First-principles data

r²SCAN gives FePd2Be3 in P4/mmm (remark: the magnetic order is undecided) a largest atomic moment of 2.49 μB, a magnetisation of 0.41 T, a size of the spin polarisation at Fermi level of 1 % and a lead of parallel spins over the best other order of 3 meV per magnetic atom.